Calculated properties

Compound & Space group & Case & Method & Remark & Conduction band minimum below the vacuum level [eV] \\
\hline
YHBrI & - & neutral bromine-site vacancy in a sheet, 36-atom supercell & DFT-LDA & doubtful & 3.71 \\
RbLiSe & P4/nmm & (100) surface, 11.4 Å film & vdW-DF-C09 & - & 1.63 \\
Tl2ZrBr6 & - & (001)-oriented film, approximately 12 Å thick, indexed in the unit cell of the ordered structure & r2SCAN meta-GGA & - & 3.91 \\
orthorhombic Mg2Cd2HgTe5(100) & Imm2 & 4.6 Å thick film & r2SCAN meta-GGA & - & 3.29 \\
tetragonal BaCaPb(101) & P4/nmm & 8.9 Å thick film & r²SCAN+rVV10 & - & 3.67 \\
rhombohedral Sn2Ge3SeTe4(11-20) & R3m & 6.5 Å thick film & r2SCAN meta-GGA & doubtful: the cell's symmetry or starting geometry may have kept it from a lower structure & 4.23 \\
MgBi2O6 & P42/mnm & (001) surface, 14.7 Å film & DFT (PBEsol) & - & 6.60 \\
rhombohedral CdZn2S3(11-20) & R3m & 5.8 Å thick film & DFT (PBEsol) & - & 3.76 \\
MgTe & - & (010) film, about 14 Å thick, with S for the outermost Te & HSE06 hybrid DFT & - & 3.20 \\
triclinic CuPbAsO4(010) & P-1 & 11.4 Å thick film & r²SCAN+SOC & - & 3.58 \\
monoclinic Mo2S3Te & C2/m & two-dimensional crystal, 1-layer slab & r²SCAN+D3(BJ)-ATM & doubtful & 3.66 \\
In2S3 & Pbam & sheet, 2 layers & HISS & - & 4.34 \\